r²SCAN gives AlIrF6 (P21/c) a cell volume per atom of 11 Å^3/atom. r2SCAN+rVV10 gives a (0001)-oriented surface of trigonal PdMo$_{13}$S$_{26}$ (P-3, no. 147) an ionization energy of 5.5 eV. r²SCAN predicts that orthorhombic Ir$_4$ZnAl$_3$ (Pmmm, no. 47) has a bulk modulus B$_0$ of 247 GPa. r2SCAN+rVV10 gives rhombohedral ordered Hf$_{0.5}$Ti$_{1.5}$S$_3$ (R-3, no. 148) a cell volume per atom of 18 Å^3/atom. r²SCAN gives a (10-10)-oriented surface of hexagonal Cr$_3$Nb$_9$S$_{16}$ (P-6, no. 174) (remark: on the CrNb side of (10−10), next to Cr and Nb) a final-state energy for CH$_4$ dissociation onto adjacent sites (r2SCAN) of -0.55 eV. r2SCAN+rVV10 gives monoclinic Bi$_2$Cd$_3$OF$_{10}$ (C2, no. 5) a mass per unit volume of 7.49 g/cm^3, an E$_{compound}$ − E$_{competing}$ phases of 38 meV per atom and a cohesive energy E$_c$ of 3.74 eV/atom. r2SCANh gives rhombohedral PbLa$_7$GaAl$_7$O$_{24}$ (R3, no. 146) a calculated band gap of 1.5 eV. r²SCAN predicts that monoclinic KHf$_7$TaC$_2$N$_8$ (Pm, no. 6) has a cell volume per atom of 14 Å^3/atom. HSE06 predicts that orthorhombic BiGaSe$_3$ (Ama2, no. 40) has a calculated minimum direct band gap of 1.99 eV. r2SCAN+rVV10 gives Hg3Cd4O6(OH)Cl (P21/c) a calculated band gap of 1.3 eV. r²SCAN gives a (0001)-oriented surface of rhombohedral Sc$_3$InO$_6$ (R3, no. 146) a γ$_{surf}$ of 1.5 J/m^2. r2SCAN, without spin-orbit coupling, over all directions gives α-lithium aluminate (R-3m, no. 166) an electron effective mass of 0.53 mₑ. HSE06 gives a neutral missing O atom (v$_\text{O}$) in monoclinic TiGe$_2$O$_6$ (C2, no. 5) (O-rich) a formation energy of 3.2 eV. r2SCAN+rVV10 predicts that Cd(OH)Cl (P63mc) has an electron DOS mass of 0.32 mₑ, a m*$_{DOS}$,h of 8.54 mₑ, a minimum CB to CB+1 separation ΔE$_{min}$ around the CBM of 1.97 eV, an effective electron mass m$_n$* in the direction of lowest mass of 0.32 mₑ, a heaviest principal electron mass of 0.33 mₑ and a splitting between the spin-up and spin-down conduction band minima of 0.00 eV. r²SCAN gives rhombohedral ScMg$_4$Rh$_4$Ga (R-3m, no. 166) a net spin moment of 0.0 Bohr magnetons per atom. r²SCAN gives a (11-20)-oriented surface of hexagonal Nb$_3$Te$_4$ (P6$_3$/m, no. 176) a γ$_{surf}$ of 0.6 J/m^2. r2SCAN+U gives LiCa3Fe12Ti16O48 (Fmm2) (remark: the magnetic order is undecided) a maximum local magnetic moment of 3.93 Bohr magnetons, a J$_s$ of 0.32 T and a ferromagnetic stabilization energy relative to the lowest competing magnetic order of -2 meV per magnetic atom. HSE06 gives orthorhombic germanium disulfide (Fdd2, no. 43) a calculated band gap of 3.5 eV. As measured, GeS2 (amorphous) has an optical gap of 3.07 eV (298 K, Tauc gap). r2SCAN+rVV10 gives trigonal Nb$_5$S$_8$ (P312, no. 149) a cell volume per atom of 18 Å^3/atom. r2SCAN+U predicts that orthorhombic zinc metatitanate (Imma, no. 74) has a formation energy of -2.7 eV/atom. When ZnTiO3 (R-3) is measured, the formation enthalpy is -309.1 kcal/mol (298 K). r2SCAN+D4 predicts that triclinic (C$_{16}$H$_{17}$ONSe)(C$_{16}$H$_{17}$O$_2$N) (P1, no. 1) has a bulk modulus B$_0$ of 11 GPa. r²SCAN gives ZrWMn (Imma) a cell volume per atom of 17 Å^3/atom. r2SCAN+U gives Sn8W8O33 (P1) a bulk modulus B$_0$ of 72 GPa. r²SCAN predicts that triclinic Ba$_3$In$_6$Al$_6$Si$_6$O$_{32}$F$_2$ (P-1, no. 2) has a shear elastic modulus of 37 GPa and an elastic modulus (E) of 97 GPa. r²SCAN gives cubic Na$_2$Ca$_3$Al$_2$F$_{14}$ (I2$_1$3, no. 199) a bulk modulus B$_0$ of 62 GPa. HSE06 gives triclinic Na$_{14}$Cd$_3$Sb$_4$O$_{20}$ (P1, no. 1) a calculated band gap of 3.5 eV. the study of doping limits (r2SCAN+rVV10, against HSE06's band edges) gives monoclinic Li$_2$MgSnSe$_4$ (P2$_1$, no. 4) a p-type doping limit above the VBM of 1.01 eV, a depth of the n-type pinning level below the bottom of the conduction band of 1.05 eV and a lesser of the p-type doping limit above E$_V$ and the n-type doping limit below E$_C$ of 1.01 eV. r²SCAN predicts that hexagonal MnSn (P6$_3$/mmc, no. 194) has a mass per unit volume of 6.93 g/cm^3, an E$_{compound}$ − E$_{competing}$ phases of 65 meV per atom, a cohesive energy E$_c$ of 3.23 eV/atom and a total DOS at the Fermi energy of 0.36 per eV per atom. r2SCAN+rVV10 predicts that orthorhombic Ba$_2$In$_2$Se$_5$ (Pbca, no. 61) has a net spin moment of 0.0 Bohr magnetons per atom. r²SCAN gives hexagonal LaNi$_4$Ru (P-62m, no. 189) a formation energy of -0.2 eV/atom. r²SCAN gives orthorhombic TiMnCo (Cmcm, no. 63) a formation energy of -0.3 eV/atom. r2SCAN+rVV10 gives rhombohedral Mg$_2$NiN$_2$ (R-3m, no. 166) (remark: the magnetic order is undecided) a maximum local magnetic moment of 1.22 Bohr magnetons and a J$_s$ of 0.00 T.